Computed values

According to PET-OMAD-S (machine-learned potential), Hg2Zn3SSe4 (R3m) (+3.6% biaxial strain in the (11-20) plane, other dimensions held) has a total energy per atom referenced to zero strain of 24.74 meV atom⁻¹ and a mean in-plane stress σ∥ (positive = tensile) of 4.218 GPa.
According to PET-OMAD-S+D3(BJ) (machine-learned potential), rhombohedral KNbO3 (+1.5% [1-100] uniaxial strain, lateral dimensions fixed) has a total energy per atom referenced to zero strain of 2.012 meV atom⁻¹ and a σ (uniaxial, tension positive) of 3.359 GPa.
According to PET-OMAD-S+D3(BJ) (machine-learned potential), InGaAl2N4 (R-3m) (-2% uniaxial strain parallel to [0001]) has a total energy per atom referenced to zero strain of 6.684 meV atom⁻¹ and a σ (uniaxial, tension positive) of -11.29 GPa.
At the PET-MAD-S 1.6+D3(BJ) (machine-learned potential) level, ordered Sc0.5Al0.5N (P-4m2) (ε_biax = +2% in the (110) plane) shows a total energy per atom referenced to zero strain of 5.310 meV atom⁻¹ and a mean in-plane stress σ∥ (positive = tensile) of 3.219 GPa.
According to r2SCAN+D3(BJ)-ATM, MgAg2GeSe4 (I-4) (+0.8% uniaxial strain parallel to [100]) has a total energy per atom referenced to zero strain of 0.129 meV atom⁻¹ and a σ (uniaxial, tension positive) of 0.206 GPa.
At the PET-OMat-S (machine-learned potential) level, ordered Si0.5Ge0.5 (P-6m2) (shear strain of +1.2% between the [0001] and [11-20] directions) shows a total energy per atom referenced to zero strain of 0.462 meV atom⁻¹ and a shear stress of 0.563 GPa.
At the GGA-PBEsol level, ordered Cs0.25K0.75H (I4/mmm) (ε_biax = +2.4% in the (001) plane) shows a total energy per atom referenced to zero strain of 2.593 meV atom⁻¹ and a mean in-plane stress σ∥ (positive = tensile) of 0.663 GPa.
According to PET-OMAD-S (machine-learned potential), SrCu2O2 (I41/amd) (+1.5% (001) biaxial strain, out-of-plane dimension fixed) has a total energy per atom referenced to zero strain of 2.632 meV atom⁻¹ and a mean in-plane stress σ∥ (positive = tensile) of 1.914 GPa.
According to LDA+U, lithium niobate-type MgTiO3 (ε_biax = +2% in the (10-10) plane) has a total energy per atom referenced to zero strain of 7.944 meV atom⁻¹ and a mean in-plane stress σ∥ (positive = tensile) of 6.430 GPa.
According to rev-vdW-DF2, cubic perovskite KTaO3 (-2% uniaxial strain parallel to [111]) has a total energy per atom referenced to zero strain of 4.356 meV atom⁻¹ and a σ (uniaxial, tension positive) of -5.493 GPa.
According to DFT-LDA, ordered Ge0.25Si0.75 (Cmcm) (-2.25% (001) biaxial strain, out-of-plane dimension fixed) has a total energy per atom referenced to zero strain of 15.38 meV atom⁻¹ and a mean in-plane stress σ∥ (positive = tensile) of -5.593 GPa.
According to rev-vdW-DF2, SrCuTeF (P4/nmm) (+2.4% uniaxial strain parallel to [100]) has a total energy per atom referenced to zero strain of 2.513 meV atom⁻¹ and a σ (uniaxial, tension positive) of 1.692 GPa.